Calculated properties

Nb2WCN2 (Amm2) / r2SCAN meta-GGA / DOS within ~0.2 eV of E_F 0.155 states/eV per atom
VCu3 (Pm-3m), on the lattice of VIr3 / DFT-LDA / DOS within ~0.2 eV of E_F 0.732 states/eV per atom / average band velocity magnitude at E_F 3.296 10⁵ m/s / spin polarization P close to the Fermi level -7.31 % / max. atomic spin moment m_s 2.010 μB
Sr2CuIrIn4 (Amm2) / DFT (PBEsol) / DOS within ~0.2 eV of E_F 0.472 states/eV per atom / Hill-averaged shear modulus G_H 29.18 GPa / Young's modulus (Voigt–Reuss–Hill average) 74.55 GPa / polycrystalline Poisson's ratio ν (Hill average) 0.277 / longitudinal sound speed in the polycrystalline material 3.465 km/s / S-wave velocity of the polycrystalline material 1.923 km/s
Mg3Y3PdSi2 (P-62m) / HSE06 hybrid DFT / DOS within ~0.2 eV of E_F 0.248 states/eV per atom
MgZr2C (R3m) / vdW-DF2 / DOS within ~0.2 eV of E_F 0.716 states/eV per atom / average band velocity magnitude at E_F 2.894 10⁵ m/s
TaV5C3 (R3), on the lattice of TaNb5C3 / rSCAN / DOS within ~0.2 eV of E_F 0.784 states/eV per atom
Si2GeSn (P3m1), -3% biaxial strain in the (10-10) plane / HSE12s / DOS within ~0.2 eV of E_F 0.074 states/eV per atom
Hf2AuB2 (Cmmm) / MS0 / DOS within ~0.2 eV of E_F 0.386 states/eV per atom
La3Ga2 (I4/mmm), +3% biaxial strain in the (001) plane / HSE06 hybrid DFT / DOS within ~0.2 eV of E_F 1.068 states/eV per atom
Ba2CuO2F2 (I4/mmm) / HSE06 hybrid DFT / DOS within ~0.2 eV of E_F 0.085 states/eV per atom / Hill-averaged shear modulus G_H 38.68 GPa / Young's modulus (Voigt–Reuss–Hill average) 100.6 GPa / C11 160.1 GPa / C12 64.31 GPa / C13 44.81 GPa
HfZrTa2Ge2 (I4mm), +1% uniaxial strain along [110] / optB86b-vdW / DOS within ~0.2 eV of E_F 0.473 states/eV per atom / E_strain 1.772 meV atom⁻¹ / σ_uniaxial (tensile > 0) 3.100 GPa
CsAuCuTe2 (Cmme) / r2SCAN meta-GGA / DOS within ~0.2 eV of E_F 0.448 states/eV per atom
HfSnS2Te2 (P3m1) / DFT-LDA / DOS within ~0.2 eV of E_F 0.226 states/eV per atom
AuGeSb (P3m1) / SOGGA / DOS within ~0.2 eV of E_F 0.421 states/eV per atom / average band velocity magnitude at E_F 11.90 10⁵ m/s
Ta2Al (Cmcm) / optB86b-vdW / DOS within ~0.2 eV of E_F 0.697 states/eV per atom
NbCo4Al (F-43m), +1.5% uniaxial strain along [001], other dimensions held / SG4 / DOS within ~0.2 eV of E_F 1.247 states/eV per atom / E_strain 2.590 meV atom⁻¹ / σ_uniaxial (tensile > 0) 4.963 GPa
TiCo2Pt (P4/mmm), -2.25% biaxial strain in the (001) plane, other dimensions held / mBEEF (remark: doubtful) / DOS within ~0.2 eV of E_F 0.373 states/eV per atom / average band velocity magnitude at E_F 3.814 10⁵ m/s / spin polarization P close to the Fermi level -86.81 % / max. atomic spin moment m_s 1.380 μB / E_strain 22.39 meV atom⁻¹ / average in-plane normal stress (+ tensile, − compressive) -12.53 GPa
W2V2CN3 (Cmmm), on the lattice of Ti2V2CN3 / HISS / DOS within ~0.2 eV of E_F 0.442 states/eV per atom
Al5P3BiSb (R3m), +3.6% shear strain between [1-100] and [0001] / DFT (PBEsol) / DOS within ~0.2 eV of E_F 0.094 states/eV per atom / E_strain 2.575 meV atom⁻¹ / shear stress component 0.930 GPa
Ir5Si (Cmmm) / DFT (PBEsol) / DOS within ~0.2 eV of E_F 0.820 states/eV per atom / Hill-averaged shear modulus G_H 147.4 GPa / Young's modulus (Voigt–Reuss–Hill average) 387.4 GPa / polycrystalline Poisson's ratio ν (Hill average) 0.314 / longitudinal sound speed in the polycrystalline material 5.233 km/s / S-wave velocity of the polycrystalline material 2.723 km/s
Ti2Ge (I4/mcm), on the lattice of Hf2Ge / HSE06 hybrid DFT / DOS within ~0.2 eV of E_F 0.461 states/eV per atom
LaAuAs (P63/mmc), on the lattice of LaPdAs / DFT (PBEsol) / DOS within ~0.2 eV of E_F 0.875 states/eV per atom
Ti5ZnAl4 (P4/mmm) / DFT (PBEsol) / DOS within ~0.2 eV of E_F 0.948 states/eV per atom / Hill-averaged shear modulus G_H 63.68 GPa / Young's modulus (Voigt–Reuss–Hill average) 162.5 GPa / C11 185.2 GPa / C12 79.11 GPa / C13 97.85 GPa
PtAu2Cu (Cmmm) / MS-PBEl / DOS within ~0.2 eV of E_F 0.338 states/eV per atom / average band velocity magnitude at E_F 7.698 10⁵ m/s
In3TeIS (P3m1), on the lattice of In3TeSeS / DFT (PBEsol) (remark: doubtful) / DOS within ~0.2 eV of E_F 0.441 states/eV per atom
Hf2CSe MAX phase / DFT (PBEsol) / DOS within ~0.2 eV of E_F 0.173 states/eV per atom / Hill-averaged shear modulus G_H 124.2 GPa / Young's modulus (Voigt–Reuss–Hill average) 301.0 GPa / C11 313.9 GPa / C12 85.65 GPa / C13 109.8 GPa
SrCaAuGa (R3m) / r2SCAN+rVV10 / DOS within ~0.2 eV of E_F 0.680 states/eV per atom / average band velocity magnitude at E_F 4.464 10⁵ m/s
MoW2 (Cmme), on the lattice of TaW2 / BLYP / DOS within ~0.2 eV of E_F 0.573 states/eV per atom
Y2GaAlC (P4/mmm) / HSE06 hybrid DFT / DOS within ~0.2 eV of E_F 0.181 states/eV per atom / Hill-averaged shear modulus G_H 72.82 GPa / Young's modulus (Voigt–Reuss–Hill average) 174.9 GPa / C11 201.6 GPa / C12 11.71 GPa / C13 67.05 GPa
Fe2NiGa (F-43m) / DFT-LDA / DOS within ~0.2 eV of E_F 0.845 states/eV per atom / average band velocity magnitude at E_F 2.649 10⁵ m/s / spin polarization P close to the Fermi level -35.78 % / max. atomic spin moment m_s 2.411 μB
ZrTi5 (Cmmm) / DFT (PBEsol) / DOS within ~0.2 eV of E_F 1.757 states/eV per atom / free-carrier plasma energy averaged over all directions 3.520 eV / direction-averaged ρλ 10.24 10⁻¹⁶ Ω m²
MgPtPd2 (P4/mmm), -2% biaxial strain in the (001) plane / HSE06 hybrid DFT / DOS within ~0.2 eV of E_F 0.709 states/eV per atom / average band velocity magnitude at E_F 4.618 10⁵ m/s / average in-plane normal stress (+ tensile, − compressive) -2.862 GPa